Simulation summary

According to DFT (r2SCAN), the fluorine-phosphorus pair (F$_\text{C}$–P$_\text{Si}$) in 4H-CSi (space group #186) (4H polytype, charge 0, C1 symmetry, local vibrational mode: the only one, mostly of atoms other than the defect's F and P, in a phonon gap) has a share of the mode's kinetic energy (on a C 1.89 Å from the defect's P) of 0.66 and a share of the mode's kinetic energy (on the defect's P) of 0.06.

At the DFT (r2SCAN) level, the nitrogen-silicon pair (N$_\text{O}$–Si$_\text{Ga}$) in GaInO$_4$Zn (space group #10) (Ga and Zn ordered in rows, charge 0, C1 symmetry, local vibrational mode: the 4th highest of 4) (remark: its lab check passed, but had no case like this) shows an isotope shift of the harmonic wavenumber (³⁰Si in place of ²⁸Si at the defect's Si) of -7.8 cm-1, an isotope shift of the harmonic wavenumber (¹⁵N in place of ¹⁴N at the defect's N) of -1.1 cm-1 and an isotope shift of the harmonic wavenumber (¹⁸O in place of ¹⁶O at an O 1.68 Å from the defect's Si) of -22.3 cm-1.